First-principles data

Co3NiGeSi3 in R3, neutral Ge vacancy, 32-atom cell, from the pure elements
functional: SevenNet-l3i5 (machine-learned potential)
energy of formation: 0.60 eV

In5Al2P7 in No. 160, neutral interstitial Cu atom (Cu_i), 42-atom supercell, referenced to the pure elements
functional: SevenNet-l3i5 (machine-learned potential)
energy of formation: 0.79 eV

MgCdZn4O6 in Pmm2, neutral Zn interstitial, 24-atom cell, from the pure elements
functional: r2SCAN meta-GGA
remark: doubtful: it includes the strain energy of another functional's geometry
energy of formation: 2.67 eV

delafossite AgInO2 in No. 166, neutral missing O atom (VO), 28-atom supercell, referenced to the pure elements
functional: DFT (PBE)
energy of formation: 2.87 eV

HfSnS4 in P3m1, neutral Sn vacancy, 24-atom cell, from the pure elements
functional: r2SCAN meta-GGA
remark: doubtful: it includes the strain energy of another functional's geometry
energy of formation: 4.04 eV

Ge3Sn2SiN8 in No. 6, neutral interstitial H atom (H_i), 28-atom supercell, referenced to the pure elements
functional: DFT (PBEsol)
energy of formation: 0.90 eV

NaPSe2 in C2/m, neutral P-on-Se antisite (4-fold site), 32-atom cell, from the pure elements
functional: DFT (PBEsol)
remark: doubtful: it includes the strain energy of another functional's geometry
energy of formation: 1.15 eV

Au2InGa2 in No. 194, neutral missing Au atom (VAu), 30-atom supercell, referenced to the pure elements
functional: DFT (PBE)
energy of formation: 1.27 eV

ZnCdSe2 in No. 160, neutral missing Cd atom (VCd), 28-atom supercell, referenced to the pure elements
functional: DFT (PBE)
remark: doubtful: it includes the strain energy of another functional's geometry
energy of formation: 2.50 eV

TiO2 in No. 152, neutral missing Ti atom (VTi), O-rich environment, 27 atoms per supercell
functional: DFT (PBEsol)
remark: doubtful: it includes the strain energy of another functional's geometry
energy of formation: 5.15 eV

PbCdSSe in No. 160, neutral Se antisite on the Pb site (SePb), 28-atom supercell, referenced to the pure elements
functional: DFT (PBEsol)
remark: doubtful: it includes the strain energy of another functional's geometry
energy of formation: 1.65 eV

BiSb3Te6 in No. 8, neutral missing Sb atom (VSb) (site 2 of 3), 30-atom supercell, referenced to the pure elements
functional: r²SCAN+D3(BJ)
energy of formation: 2.04 eV

zircon-type LuPO4 in No. 141, neutral missing O atom (VO), 36-atom supercell, referenced to the pure elements
functional: DFT (PBE)
remark: doubtful: it includes the strain energy of another functional's geometry
energy of formation: 4.59 eV

Ga5Al3As8 in No. 156, neutral missing Ga atom (VGa) (site 3 of 5), 48-atom supercell, referenced to the pure elements
functional: SevenNet-l3i5 (machine-learned potential)
energy of formation: 2.29 eV

zincblende InP in No. 216, neutral interstitial O atom (O_i), In-rich environment, 32 atoms per supercell
functional: SevenNet-0 (machine-learned potential)
energy of formation: -0.98 eV

HfTiSe4 in No. 164, neutral missing Se atom (VSe) (next to 3 Ti), 24-atom supercell, referenced to the pure elements
functional: SevenNet-l3i5 (machine-learned potential)
remark: doubtful: it includes the strain energy of another functional's geometry
energy of formation: 2.02 eV